Computed values

Q: What does DFT-r2SCAN give for CaMnZnP2 (space group #156)?
A: The ρ is 3.84 g/cm³, the decomposition energy (negative if stable) is 10 meV per atom and the cohesive energy is 3.62 eV/atom.

Task: estimate the r2SCAN+U result for Li3MnO4 (space group Pnma).
Answer: net magnetic moment μ 0.00 μ_B/atom

Task: estimate the DFT-r2SCAN result for CaMnBeP2 (1 0 3) (space group #129).
Answer: surface energy 0.56 J/m^2

Q: What does DFT-r2SCAN give for the (116) surface of YMn2SnSi (space group I4mm)?
A: The surface energy is 1.13 J/m^2.